Computed values

| Compound | System | Theory | Remark | Interfacial O–Pt contact density (O in the film, Pt in the electrode) [per nm²] | Minimum distance between O in the film and Pt in the electrode [Å] | Average contact length d_avg from oxygen in the film to platinum in the electrode [Å] | Interfacial Ba–Pt contact density (Ba in the film, Pt in the electrode) [per nm²] | Minimum distance between Ba in the film and Pt in the electrode [Å] | Average contact length d_avg from barium in the film to platinum in the electrode [Å] |
|---|---|---|---|---|---|---|---|---|---|
| short-circuited Pt/BaTiO3/Pt heterostructure (tetragonal P4mm film, all layers (001)-oriented) | 17 cation planes thick, ending in BaO, at -3% biaxial strain, fcc Pt strained to fit the film, abrupt single-domain model, at the interface that the polarization points away from | r2SCAN+rVV10 | not checked against measurements | 6.8 | 2.04 | 2.04 | 33.8 | 2.99 | 3.59 |